Calculations on BiTeSe3 (space group P1, No. 1) with r2SCAN+rVV10 yield a ρ_calc of 5.96 g/cc, a signed distance to the hull of all other phases (positive above) of 71 meV/atom and a cohesive energy of the solid of 2.79 eV atom⁻¹.

With r2SCAN+D4, we obtain for GeAs2 (space group Pbam, No. 55) an interlayer slip barrier per unit area of 2.00 meV/Å².

With r2SCAN, we obtain for the Cu-Hf-In compound Cu2HfIn (space group Fm-3m, No. 225) a magnetic moment of 0.0 Bohr magnetons per atom.

Calculations on ordered CdSe0.5S0.5 (space group P3m1, No. 156) with HSE06 with spin-orbit coupling where it matters, averaged at 300 K, over all directions yield an average hole effective mass (HSE06) of 0.65 mₑ.

Calculations on ScTa2S6 (space group P-31m) with r2SCAN+rVV10 yield a heat of formation of -1.4 eV atom⁻¹.

With r2SCAN, we obtain for Nb3N2 (niobium nitride) (space group C2/m, No. 12) a heat of formation of -1.0 eV atom⁻¹.

Calculations on CoSn-type PtTl with r2SCAN yield a ρ_calc of 15.16 g/cc, a signed distance to the hull of all other phases (positive above) of 24 meV/atom, a cohesive energy of the solid of 4.05 eV atom⁻¹ and a DOS at EF of 0.27 per eV per atom.

Calculations on the (113) facet of Sc-Mn-Pt compound ScMnPt6 (space group P4/mmm, No. 123) with r2SCAN yield a γ_surf of 2.0 J/m².

Calculations on La24In7SbO48 (space group Cm, No. 8) with HSEsol yield a magnetic moment of 0.0 Bohr magnetons per atom.

With HSE06, as a correction to r2SCAN, we obtain for the (010) facet of BaV2O6 (barium vanadium oxide) (space group C222, No. 21) (remark: a learned potential puts a cut that couldn't be used 0.23 J/m² lower) an electron affinity χ calculated with HSE06 of 4.81 eV and an IP_HSE06 of 9.32 eV.

With DD-r2SCANH with spin-orbit coupling, we obtain for CaGeO3 (space group P2_1/c, No. 14) a calculated band gap of 6.9 eV.

With r2SCAN+rVV10, we obtain for the (10-2) facet of InNb3O9 (indium niobium oxide) (space group P2_1/m, No. 11) (remark: about 0.4 eV less on a face of like energy; the crystal distorts in a learned potential) a semilocal ionization energy of 7.89 eV and a semilocal EA of 4.84 eV.